compound, functional, remark, 300 K min. thermal conductivity (Cahill-Pohl) [W/(m·K)], Cahill minimum lattice thermal conductivity κ_min at high temperature [W/(m·K)], longitudinal sound speed cL [km/s], transverse sound velocity vt [km/s]
amorphous (ZrO2)0.93(HfO2)0.07, r²SCAN+rVV10, a learned potential made the glass, 1.1, 1.2, 5.87, 2.98
amorphous Hf0.76Al0.14Si0.05Zr0.05O1.11N0.547, r²SCAN+rVV10, a learned potential made the glass, 0.98, 1.1, 5.17, 2.67
amorphous Hf87Lu13 oxide, r²SCAN+rVV10, a learned potential made the glass, 0.89, 0.98, 4.68, 2.41
amorphous (Ta2O5)0.55(GeO2)0.078(TeO2)0.372, r²SCAN+rVV10, a learned potential made the glass, 0.71, 0.76, 3.82, 2.13
amorphous Ge38Sb25Se37, r²SCAN+rVV10, a learned potential made the glass; its conductivities tend to be high, 0.36, 0.37, 2.86, 1.60
amorphous Ge42S58, r²SCAN+rVV10, a learned potential made the glass; its conductivities tend to be high, 0.42, 0.43, 3.12, 1.78
"amorphous Si61B33H6 (at.%, 2.066 g/cm3)", r²SCAN+rVV10, a learned potential made the glass, 1.2, 1.5, 7.68, 4.72
amorphous Ge6Te60Se34, r²SCAN+rVV10, a learned potential made the glass; its conductivities tend to be high, 0.22, 0.22, 2.04, 1.07
amorphous Ta60Nb33Zr7 oxide, r²SCAN+rVV10, a learned potential made the glass, 0.77, 0.83, 4.16, 2.33
amorphous Ge44Si23Te20Se13, r²SCAN+rVV10, a learned potential made the glass; its conductivities tend to be high, 0.47, 0.49, 3.65, 2.10
amorphous Ge18As41Te41, r²SCAN+rVV10, a learned potential made the glass; its conductivities tend to be high, 0.29, 0.29, 2.43, 1.34
amorphous (Al2O3)0.65(P2O5)0.24(B2O3)0.11, r²SCAN+rVV10, a learned potential made the glass, 1.2, 1.5, 6.65, 3.75
amorphous Zn51Sn28Ga21 oxide, r²SCAN+rVV10, a learned potential made the glass, 0.98, 1.1, 5.23, 2.69
amorphous Hf0.79Zr0.21O1.797N0.135, r²SCAN+rVV10, a learned potential made the glass, 0.93, 1.0, 4.90, 2.52
amorphous (SiO2)0.895(Al2O3)0.072(B2O3)0.033, r²SCAN+rVV10, a learned potential made the glass, 1.0, 1.2, 5.68, 3.50
amorphous Ge17As10Te73, r²SCAN+rVV10, a learned potential made the glass; its conductivities tend to be high, 0.23, 0.23, 2.17, 1.15